Calculated properties

In2Te3 monolayer in the α-In2Se3 structural family, in a form with sixfold metals and the middle anion centred (AbCaB), on the polar form's lattice by DFT-LDA (remark: not checked against measurements; the gap closes away from the polar form, so it's sensitive to the k-mesh) -> energy relative to the polar form 91.36 meV per 5-atom cell